Calculated properties

Q: What does RPBE on r2SCAN geometries give for Fe diffusion by exchange with a vacancy in Ru$_2$Al$_3$ (space group I4/mmm) (on Al's site, paired with a vacancy of Al, rich limits set by the pure elements or spontaneous vacancies, ignoring other compounds) (remark: the same calculation in r2SCAN missed its lab check; an upper bound; diffusion in real samples may be far faster)?
A: The diffusion activation energy at the equilibrium vacancy concentration under Ru-rich conditions is 2.43 eV and the diffusion activation energy at the equilibrium vacancy concentration under Al-rich conditions is 3.55 eV.

Q: What does DD-r2SCAN give for Ge on Si's site next to interstitial Cu in diamond cubic Si (space group Fd-3m) (net spin 0 μB at charge +1 and 1 μB at charge 0)?
A: The transition level ε(+/0) measured from the VBM is 0.97 eV and the transition level ε(+/0) measured down from the CBM is 0.18 eV.

Task: estimate the ωB97X-D3(BJ) result for the gas-phase protolysis GeCl2(NH2)2 + NH3 → GeCl(NH2)3 + HCl.
Answer: molar reaction entropy Δ$_r$S at T = 298 K and p = 1 bar -1.2 J/(mol K) and zero-point vibrational energy contribution to the heat of reaction -8.7 kJ/mol

Q: What does RPBE//r2SCAN+rVV10 give for Ge(110), each top Ge atom capped by one H, after adsorption of 0.7 HF nm⁻² (1.36 nm² cell) (remark: a rebuilt layer, which a real surface needn't reach; r2SCAN+rVV10 missed its lab check on level shifts)?
A: The ΔE$_{vac}$ vs. the unmodified surface (referenced to the potential deep in the slab) is 0.41 eV.

Task: estimate the PBEsol on HSE06 geometries result for the Mg-Hf pair (Mg$_\text{Al}$–Hf$_\text{Al}$) in 2H-AlN (charge -1, spin 1/2, about Cs symmetry, nucleus: Al with 4 N at 1.87 to 1.91 Å, 3.25 Å from the atom with the most spin) (remark: the isotropic part lacks core polarization).
Answer: ²⁷Al Fermi contact coupling A$_{iso}$ 47.5 MHz and b(²⁷Al) = (A$_∥$ − A$_{iso}$)/2 1.50 MHz

Task: estimate the DFT (r2SCAN) result for Fe migration by the interstitial mechanism in rhombohedral LaAlO3 (space group R-3c) (path: the lowest for long-range travel along one line, charge +3) (remark: rough, as the host's stress is far from linear; a rival form or path lies close; not checked against measurements).
Answer: migration volume (positive if pressure raises the barrier) 5.4 Å³

Q: What does r2SCAN ΔSCF give for the Li-Hf pair (Li$_\text{Ga}$–Hf$_\text{Ga}$) in beta-Ga$_2$O$_3$ (charge -1, on the Ga site with 6 O at 1.94 to 2.07 Å, atom: Li with 6 O at 1.96 to 2.36 Å, part of the defect) (remark: such values missed their lab check, which had only other elements)?
A: The Li 1s XPS chemical shift vs. Li on the Ga site (q = -2) is 0.56 eV, the initial-state Li 1s binding-energy shift with respect to the Li_Ga defect with charge -2 is 0.58 eV and the final-state relaxation contribution to the Li 1s BE shift (reference: Li on the Ga sublattice at charge -2) is -0.02 eV.

Task: estimate the r2SCAN+rVV10 result for a single Rh adatom on hydroxylated monoclinic HfO2(-111), with 2.3 terminal OH and 2.3 bridging OH per nm² (unreacted with the surface) (remark: this method missed its lab check; may include a change of the surface itself).
Answer: adatom binding energy E$_b$, free-atom reference (positive = bound) 2.85 eV

Q: What does rev-vdW-DF2 give for CN adsorbed on Ir(111) with an N precoverage of 5.8 nm⁻² (1.03 nm² cell) (remark: this method missed its lab check on clean surfaces)?
A: The E$_{form}$ (ref. CH$_4$(g), NH$_3$(g), H$_2$(g)) is 2.71 eV and the shift in adsorption energy vs. the clean surface (positive if weaker) is 0.31 eV.

Q: What does r2SCAN+rVV10 give for the band of the O-H stretch of weakly hydrogen-bonded OH bonded to Si (2 modes per cell) at the reacting site before the step O-H* + O-MoOCl3* → (O)2MoOCl2* + HCl (earlier: MoOCl4 binds at O-H and loses Cl as HCl) on amorphous SiO$_2$ surface with 4.1 OH groups per nm² (1.5 nm² cell) (remark: such values missed their lab check in r2SCAN+rVV10; one small patch, and a learned potential made the glass)?
A: The intensity-weighted harmonic frequency ΣI_iω_i/ΣI_i is 3740 1/cm and the harmonic frequency with H replaced by D is 2723 1/cm.

Task: estimate the hybrid DFT (HSE06) result for C on B's site next to N on B's site in h-BN (space group P63/mmc) (at the measured lattice, charge 0, spin 1/2, about C1 symmetry, nucleus: N with 1 C at 1.28 Å and 1 B at 1.44 Å, 2.21 Å from the atom with the most spin).
Answer: ¹⁴N isotropic hyperfine coupling constant 33.9 MHz, ¹⁴N dipolar HFCC A$_{dip}$ (A∥ = A$_{iso}$ + 2A_dip) 3.66 MHz, e²Qq/h (¹⁴N) -4.10 MHz, quadrupole asymmetry parameter 0.21, spin-up minus spin-down electron count in the atom's Voronoi cell 0.058 electrons and N$_s$↑ − N$_s$↓ in the atom's PAW sphere 0.011 electrons

Q: What does hybrid DFT (HSE06) give for the Si-B pair (Si$_\text{Hf}$–B$_\text{Si}$) in hafnon (HfSiO$_4$) (in its lowest form at each charge) (remark: the pair may not be bound; the supercell may bias an open shell's anisotropy; its two charges lie on unlike sites or axes; not checked against measurements)?
A: The defect level E(-2/-3) − E$_v$, hydrostatic strain with ΔV/V₀ = -1.5% is 6.361 eV, the defect level E(-2/-3) − E$_v$, hydrostatic strain with ΔV/V₀ = +1.5% is 5.993 eV, the (-2/-3) charge transition level above the VBM at -2% biaxial strain in the (001) plane is 6.596 eV, the (-2/-3) charge transition level above the VBM at +2% biaxial strain in the (001) plane is 5.844 eV, the CTL (-2/-3) from the valence band edge at -1% strain, [100] uniaxial loading, most favourable orientation is 6.306 eV and the CTL (-2/-3) from the valence band edge at +1% strain, [100] uniaxial loading, most favourable orientation is 6.122 eV.